InGaZnO4 quenched into the amorphous state at 3 K ps⁻¹, O vacancy (charge +1; the missing O was bonded to 1 In, 1 Ga and 2 Zn; nearest metals Zn at 1.9 Å, Ga at 2.0 Å, In at 2.5 Å, Zn at 2.9 Å and Ga at 3.7 Å) by HSE06 on r²SCAN geometries (remark: not checked against measurements; a learned potential made the glass; this form is never the stable one in HSE06) => standard deviation of the complete electron paramagnetic resonance line shape from hyperfine coupling to indium, gallium and hydrogen nuclei 127.6 mT, standard deviation of the full EPR spectrum due to In, Ga and H hyperfine splittings excluding the largest-contributing nucleus 14.8 mT, participation ratio (PR) of the spin density as a fraction of a roughly 170-atom cell 0.027